crystal, symmetry, case, theory, remark, result
MnV₅Si₂, #115, "+1.5% strain along [001], no Poisson relaxation", DFT (r2SCAN), -, computed band gap 0.0 eV
CeCu2P2, I4/mmm, -, PET-OMat-S (machine-learned potential), -, elastic constant C44 38.23 GPa; Poisson's ratio (Hill average) 0.314; longitudinal speed of sound in a polycrystal 4.798 km/s; transverse speed of sound in a polycrystal 2.500 km/s; elastic Debye temperature 330.2 K
Al₄InAs₄Sb, #119, under an applied pressure of 8 GPa, LAK, doubtful, extinction coefficient at 193 nm 2.778
MoSi2-type AlAu₂, #139, -, OFR2, -, volume 16 Å³ per atom
BiPd₉Fe₂, #139, -, DFT (r2SCAN), not the ground state, net moment 0.8 μB per atom
In₅Au₃Cu₃Pd, #156, -, DFT (PBEsol), -, volume 19 Å³ per atom
Sn₂AgScSe₄, #2, P2/m ordering, DFT (PBEsol), -, volume 24 Å³ per atom
Al₁₁Ti₅, #99, -, MACE-MPA-0 (machine-learned potential), -, volume 16 Å³ per atom
Ag2HgGeS2Se2, Fmm2, -, DFT (r2SCAN), -, volume 25 Å³ per atom
C2H6N4Se2, P21/c, +1% biaxial strain in the (001) plane, r2SCAN+D3(BJ), -, longest distance from C to its first shell of neighbours 1.484 Å
Au₃RhHf₂, #99, -, DFT (PBEsol), -, energy of formation -0.7 eV per atom
Li₅HF₄, #166, biaxially strained by +4.5% in the (0001) plane, DFT (r2SCAN), -, volume 8 Å³ per atom